Computed values

Y3ScTe6 (R-3) was studied in r2SCAN+rVV10, where its electron effective mass equals 2.00 electron masses. IrPtGa4 (I41/amd) was studied in r²SCAN, where its resistivity times mean free path along worst axis equals 11.4 ×10⁻¹⁶ Ω m².